Computed values

Ta(NtBu)(NEt2)3 adsorbed on a free monolayer of WS2, coverage 0.72 per nm², intact by RPBE-D3//r2SCAN+rVV10 (remark: not checked against measurements) → adsorption energy E_ads (negative = exothermic) -1.18 eV
2×1 reconstruction of the clean Ge(001) surface, reaction AsH2C(CH3)3(g) → AsHC(CH3)3* + H* (dissociative adsorption; AsHC(CH3)3 goes to the Ge atom and H to the Sn atom) at the two atoms of one dimer (bare Ge and bare Sn), 2.56 nm² simulation cell by rev-vdW-DF2//r2SCAN+rVV10 (remark: not checked against measurements) → ΔE_ads before reaction (negative if bound) -1.07 eV, energy change on going from the separated reactants to the product -1.09 eV
clean AlAs(001)-c(4×4)β, reaction Ga(C2H5)3(g) → Ga(C2H5)2* + C2H5* (dissociative adsorption) at the two atoms of one dimer (bare As and bare As), the dimer is the middle one of its block, 1.28 nm² cell by r2SCAN+rVV10 → d(Ga–As) at the TS (bond formed) 2.50 Å, d(C–As) at the TS (bond formed) 2.32 Å, d(Ga–C) at the TS (bond cleaved) 2.43 Å, lower bound on the imaginary frequency of the transition state 201 cm-1
hafnium zirconium oxide HfZrO4 (Pc), silver atom occupying a hafnium lattice site, polar orthorhombic phase, Hf and Zr in alternate (001) planes, charge +1, spin 1, about C1 symmetry, nucleus: O with 2 Zr at 2.18 to 2.27 Å, 1 Hf at 2.24 Å, 1 O at 2.35 Å and 1 Ag at 2.52 Å, with the most spin by HSE06 (remark: a lower, rearranged state exists) → local p-channel spin population (PAW-sphere projection) 0.615 electrons
α-cristobalite SiO2(101) with 4.9 single silanols per nm², band of the Si-O stretch of OH bonded to Ru and Si (mixed with the bend of CH bonded to two C and Ru; one mode per cell) at the reacting site before the step O-Ru(C5H5)* + H2O + H2O → O-Ru(OH)* + CpH + H2O (earlier: RuCp2 binds at O-H and loses Cp as CpH), 1.6 nm² cell by r2SCAN+rVV10 (remark: such values missed their lab check in r2SCAN+rVV10) → harmonic frequency ω 863 cm-1
c-BN:Si (F-43m) with Si_B on 6.25% of B sites, 5.3×10²¹ cm⁻³, periodically doped with neutral impurities, r2SCAN cell parameters from before doping, excluding SOC by TASK on r2SCAN geometries (remark: the same calculation in HSE06 missed its lab check) → calculated ΔE_g (undoped host, same electron density, jellium background) -0.117 eV, optical effective mass of the undoped host with the same number of electrons added in a jellium background 0.450 m_0, unscreened plasma energy ħω_p of the undoped host at the same electron density in jellium 4.03 eV
(Ba, Ta)-codoped t-HfO2 (P42/nmc) with dopants on 3.12% and 6.25% of cation sites, respectively, fully relaxed Hf29Ta2BaO64 supercell, one special quasi-random structure by HSE06 on r2SCAN+rVV10 geometries (remark: not checked against measurements; the tetragonal cell is distorted, and is tetragonal only on average) → calculated E_g (counting any defect levels) 5.41 eV
monoclinic HfO2 (P2_1/c), complex formed by a scandium atom occupying a hafnium lattice site and a tungsten atom occupying a hafnium lattice site, charge 0, spin 1/2, about C1 symmetry, nucleus: Sc with 7 O at 2.05 to 2.31 Å, part of the defect, 3.26 Å from the atom with the most spin by DD-PBE0 on HSE06 geometries (remark: not checked against measurements) → C_Q(⁴⁵Sc) -12.9 MHz
Ge(111), with one H on each top Ge atom, after adsorbing 6.4 H per nm², reaction H(g) → H(surface), 1.25 nm² cell by RPBE//r2SCAN+rVV10 (remark: r2SCAN+rVV10 missed its lab check on metals; a rebuilt layer, which a real surface needn't reach) → avg. reaction energy, zero to current coverage -2.03 eV
the transition state of the gas-phase protolysis Ru(C2H5)Cp(CO)2 + PH3 → Ru(C2H5)(PH2)(CO)2 + CpH, singlet path by ωB97X-D3(BJ) → r_Ru–C (breaking bond) 2.50 Å, Mayer bond order for the Ru-C bond being cleaved 0.73, r_H–P (breaking bond) 1.75 Å, Mayer bond order for the H-P bond being cleaved 0.43, d(Ru–P) of the forming bond 2.35 Å, Mayer bond order (MBO) of the Ru–P bond being formed 0.82
PtAl2 (Fm-3m), Ta on Pt's site, rich limits set by the pure elements or spontaneous vacancies, ignoring other compounds by optB86b-vdW on r2SCAN geometries (remark: not checked against measurements) → heat of solution of bulk tantalum at the Pt-rich limit 4.93 eV, heat of solution of bulk tantalum at the Al-rich limit 2.28 eV
gaseous SiH2F, name: fluorosilyl radical by G0W0@ωB97X-D3(BJ)//ωB97X-D3(BJ) (remark: not checked against measurements) → binding energy of the occupied level numbered 7 from the HOMO, degenerate sets counted once 18.9 eV, binding energy of the occupied level numbered 8 from the HOMO, degenerate sets counted once 19.3 eV, binding energy of the occupied level numbered 9 from the HOMO, degenerate sets counted once 37.2 eV
theta-Al2O3 (C2/m), complex formed by a zinc atom occupying an aluminum lattice site and a missing aluminum atom, at the lowest point of the migration energy curve by PBEsol (remark: the pair may not be bound; a rival form or path lies close; not checked against measurements) → minimum eigenvalue of the elastic dipole tensor P(q = -4), electron chemical potential at the VBM (positive for a defect that expands the host) -5.1 eV, median eigenvalue of P_ij for q = -4 and E_F = E_v (positive = lattice expansion) 9.2 eV, most positive principal value of the elastic dipole tensor for charge state -4, Fermi level pinned at the VBM (positive for an expansive defect) 17.6 eV
tetragonal VAl3 intermetallic (I4/mmm), D0₂₂, ideal shear in the (001)[010] system, relaxed (other stresses zero) by r2SCAN (remark: not checked against measurements; approximate; only a few wavevectors were tested) → soft-phonon-limited theoretical strength (true stress) 18.7 GPa, engineering shear strain at the onset of instability 21.1 %
amorphous Ga2O3 (a-Ga2O3), H atom (of a hydroxyl; nearest O at 0.978 and 1.98 Å; its O has Ga at 1.83 Å (which has 4 O), Ga at 2.03 Å (6 O)) at interstitial H (charge -1; as a hydroxyl; nearest metals Ga at 2.3 Å, Ga at 2.5 Å, Ga at 2.7 Å, Ga at 2.8 Å and Ga at 3.0 Å) by HSE06 on r2SCAN geometries (remark: such values missed their lab check, which had only other elements; a learned potential made the glass; metals trap two of the electrons; includes a lasting rearrangement of the glass) → C_Q (e²qQ/h) of ²H 0.252 MHz, electric field gradient asymmetry parameter 0.12
cubic aluminum antimonide AlSb (F-43m), hydrogen atom occupying an antimony lattice site, neutral, off-site H, vacancy–interstitial-like, defect concentration 1×10²⁰ cm⁻³ by r2SCAN + T-matrix and Boltzmann transport (remark: this method missed its lab check; rough, as an atom is too loosely held to be harmonic) → phonon thermal conductivity degradation (T = 300 K) 82 %, additional thermal resistivity at 300 K 73 m K/kW
surface reaction Ni(CH3CH(CH3)NC(CH3)NC(CH3)CH3)(ads) → Ni(ads) + CH3CH(CH3)NC(CH3)NC(CH3)CH3(ads) on Ni2Al3(10-11) (Al termination) by optB88-vdW//rev-vdW-DF2 (remark: the same calculation in rev-vdW-DF2 missed its lab check; the barrier may be far too high, as the top wasn't joined to the reactant; no saddle, as the path falls straight to the products) → ΔE_max of the proposed path vs. adsorbed reactant 0.23 eV
wurtzite AlN (P63mc), Zn on Al's site next to a vacancy of Al, in its lowest form at each charge by DD-r2SCAN (remark: the spin is unsure; not checked against measurements) → relaxation volume ΔV_rel of the -1 charge state, Fermi energy at the valence band edge 8.2 Å^3, Ω_rel for q = -1 with E_F at the conduction-band minimum 1.2 Å^3, biaxial strain coefficient of the formation energy ((001) plane, tensile strain positive) in charge state -1, Fermi energy at the valence-band maximum -269 meV/%, strain sensitivity of the defect formation energy under [100] uniaxial tensile stress, signed minimum over orientations (q = -1, Fermi level at VBM) -101 meV/%, formation energy change per unit tensile strain under [100] uniaxial stress, highest value over orientations, q = -1, E_F at the valence band maximum -93 meV/%
InGaAs2, recoiling Ga atom, CuAu-ordered zinc blende structure, bonded to 4 As, 144-atom cell at 0 K, kicked along [-0.61 -1 0.69], 12° from pointing at a bonded neighbour, on a line that passes 0.5 Å from the As atom 2.4 Å ahead, one trajectory after a recoil of 15.7 eV by RPBE on r2SCAN geometries (remark: not checked against measurements) → total formation energy of the relaxed residual defects 5.05 eV
Ni(CH2CHCH2)2 adsorbed on the Al-terminated NiAl(100) surface by rev-vdW-DF2 → adsorption zero-point energy difference, adsorbed minus free state -0.06 eV, q_Bader(ads) -3.41 e, adsorption-induced work function change at a coverage of one adsorbate per 1.0 nm² -0.35 eV, highest harmonic wavenumber of the adsorbate 3087 cm-1
the reaction Al(CH3)3Cl* + Cu* → Al(CH3)2Cl* + Cu(CH3)* on Al/Cu-terminated η2-CuAl(001) (axes b < c < a) by optB88-vdW//rev-vdW-DF2 (remark: the same calculation in rev-vdW-DF2 missed its lab check) → activation energy relative to the separately adsorbed reactants 0.69 eV
HCl* → Cl* + H* on Al3Ta(110), Al termination, C precoverage 9.3 nm⁻², periodic surface cell of 1.4 square nanometres by rev-vdW-DF2 (remark: this method missed its lab check on clean surfaces' barriers; the surface itself rearranges; an adsorbed state may be short-lived; the layer has a lower arrangement that the search missed; the barrier may be far too high, as the path may not begin at the reactant's lowest pose; the layer rearranges into a higher form than its reference, and a lower one may exist; the search may have missed a lower arrangement of the layer; may include a further rebuilding of the surface) → transition-state energy relative to the adsorbed reactant 0.50 eV
non-crystalline LaAlO3, reaction Al-O + CH3OH → Al-OCH3 + H-O of one molecule with one Al-O bond, one typical site, d(Al–O) = 1.75 Å, ∠Al–O–X = 85°, 121° and 126° to this bond, attacked Al coordination 4 O, leaving O coordination 2 Al + 2 La by r2SCAN+rVV10 (remark: barely checked against measurements; a learned potential made the glass; other bonds change too; probably about 0.2 eV too low, to judge by coupled cluster on molecules; the search is unsure in glasses with a metal; the attacked bond doesn't fully break; a higher saddle may lie on the way) → transition-state energy relative to the gas-phase molecule and pristine glass 2.99 eV
wet-etch scission of the Si-O linkage of the low-k or silane-monolayer model cluster Si(C(CH3)3)(OH)2-OSiH3 by HF2⁻, with 3 extra explicit water molecules and 1 M etchant, via an associative route by LC-ωPBE-D3(BJ)/SMD//B3LYP-D4 (remark: this method missed its lab check) → maximum Gibbs energy rise from the reactants or any minimum to a later transition state at 25 °C 80.2 kJ/mol, log10 of the reaction rate per bond in 1/s from the Eyring equation at 25 °C with 1 M etchant -1.3